Sr₂CuGe₂, film with its surfaces parallel to the (010) planes, film thickness ~9 Å, plane indexed on the ordered lattice, Na replacing the outermost Sr atoms
functional: r²SCAN
density of electronic states g(E) within roughly 0.2 eV on either side of the Fermi level: 0.384 states/eV per atom

MgRhNiIn [F-43m], (110) face, 8.8 Å slab
functional: LDA
density of electronic states g(E) within roughly 0.2 eV on either side of the Fermi level: 0.538 states/eV per atom

RhGa₃ [P4₂/mnm]
functional: N12
density of electronic states g(E) within roughly 0.4 eV on either side of the Fermi level: 0.240 states/eV per atom

PbCdZn₂Se₄ [I-4], (100) face, 15.3 Å slab
functional: HISS
theoretical electronic band gap: 2.5 eV

VSiSb [P4/nmm], (100) surface, 8.8 Å film
functional: r²SCAN
net magnetization: 0.3 μB/atom

BaAu₂Ga₂ [I4/mmm], V_Ga⁰, calculated in a cell of 25 atoms
functional: HSE
density of electronic states g(E) within roughly 0.4 eV on either side of the Fermi level: 0.458 states/eV per atom

SnSi5 [Cmc21], neutral Si-on-Sn antisite, 36-atom cell, Si-rich
functional: r²SCAN
formation energy E_f: 0.7 eV

Zr2O [P-31m], neutral O vacancy (site 1 of 2), 27-atom cell, Zr-rich
functional: r²SCAN
formation energy E_f: 0.1 eV

V₃Mo₂Ru [P4/mmm], Ni_Ru, substitution level 1/4
functional: HISS
density of electronic states g(E) within roughly 0.4 eV on either side of the Fermi level: 0.507 states/eV per atom

Ba8CaSe3Te6 [P31m]
functional: GW (G0W0 from r2SCAN)
theoretical electronic band gap: 2.9 eV

Tl₂ZrSe₃ [P2₁/m], V_Zr⁰, calculated in a cell of 24 atoms
functional: HSE
theoretical widest band gap in the vicinity of the Fermi level: 0.578 eV
theoretical HOMO-LUMO gap: 0.578 eV

HfRuCoAl [F-43m]
functional: GGA-PBEsol
mean atomic volume: 14 A^3/atom

Ba₃Hf₂VO₉ [P-3m1], Hfᵢ⁰, calculated in a cell of 30 atoms
functional: HISS
M_tot per cell: 4 Bohr magnetons
maximum local spin moment: 1.958 Bohr magnetons

Ba2SiO4 [P21/m]
functional: HSE
E_form: -3.1 eV per atom
experimental value: Ba2SiO4 (orthorhombic, Pnma): formation enthalpy = -2272.3 kJ/mol (298 K)

cubic Laves phase TiCr₂, Co_Cr, 6.25% Co-doped
functional: HSE
density of electronic states g(E) within roughly 0.4 eV on either side of the Fermi level: 0.427 states/eV per atom

BaCa₂Mg [C2/m], Y_Ba, substitution level 1/8
functional: N12
density of electronic states g(E) within roughly 0.4 eV on either side of the Fermi level: 1.159 states/eV per atom

SrTa2V2O11 [Cm], Nb substituting for V (site 2 of 2), 1 in 4
functional: HSE
remark: doubtful: two programs disagree under PBEsol
substitution energy E_sub: -0.5 eV

Pd₅BiSe₂ [I4/mmm]
functional: r2SCAN-L
density of electronic states g(E) within roughly 0.2 eV on either side of the Fermi level: 0.513 states/eV per atom

BaSr₂FeO₅, film with its surfaces parallel to the (010) planes, thickness: approx. 12 Å, indexing: ordered cell
functional: HSE
remark: doubtful
density of electronic states g(E) within roughly 0.2 eV on either side of the Fermi level: 0.033 states/eV per atom
spin polarization near EF: 100 %

Ga₂AlAs₃ [C2]
functional: LDA
E_form: -0.4 eV per atom

BaP₂O₄H₄ [Ccce], V_Ba⁰, calculated in a cell of 44 atoms
functional: rVV10
theoretical widest band gap in the vicinity of the Fermi level: 4.673 eV
theoretical HOMO-LUMO gap: 0.000 eV

TbTaO4 [C2/c], (010) surface, 10.9 Å film
functional: HSE12
CBM depth below vacuum: 2.5 eV

Y₂Sc₂GaN₅ [R3m], P_N (next to 3 Ga and 3 Y), substitution level 1/15
functional: M06
theoretical widest band gap in the vicinity of the Fermi level: 2.015 eV
theoretical HOMO-LUMO gap: 2.015 eV

Pd₂Au₂Ag₃ [C2/m], (100) face, 8.8 Å slab
functional: MS-B86bl
density of electronic states g(E) within roughly 0.2 eV on either side of the Fermi level: 0.287 states/eV per atom

MgLaCuGa [F-43m], Pb_Mg, substitution level 1/8
functional: r²SCAN
a-axis lattice constant: 7.014 Å
average bond length at the dopant site (8 nearest neighbors): 3.143 Å
lattice volume change on a per-atom basis: 0.738 %

CaLa₂ThN₄ [I4/mmm]
functional: GGA-PBEsol
bulk modulus: 133 GPa

Mg2Cd3ZnSe6 [Cm], neutral Mg vacancy (site 1 of 2), 36-atom cell
functional: r²SCAN
remark: doubtful: the moment doesn't fit the electron count, so bands are partly filled on this k-mesh
M_tot per cell: 1.485 Bohr magnetons
maximum local spin moment: 0.222 Bohr magnetons

alpha-quartz GeO₂, Cd_Ge, 11.1% Cd-doped
functional: HSE
theoretical widest band gap in the vicinity of the Fermi level: 2.414 eV
theoretical HOMO-LUMO gap: 1.142 eV
M_tot per cell: 2 Bohr magnetons
maximum local spin moment: 0.727 Bohr magnetons
experimental value: undoped GeO2 (hexagonal, quartz type, P3121): band gap = 6.6 eV

Sr2AgAuBi2 [P-4m2]
functional: AM05
theoretical electronic band gap: 0.0 eV

In₅AlN₅As [P3m1], Inᵢ⁰, pure-element reservoirs, 36-atom supercell
functional: GGA-PBEsol
formation energy E_f: 0.7 eV

RhGaSe3, neutral Ga vacancy in a sheet, 20-atom cell
functional: GGA-PBEsol
theoretical widest band gap in the vicinity of the Fermi level: 0.226 eV
theoretical HOMO-LUMO gap: 0.000 eV

Li2TeCl6 [P-31m]
functional: PBEsol+D3(BJ)
harmonic average of the effective mass of holes over crystal directions: 3.092 m0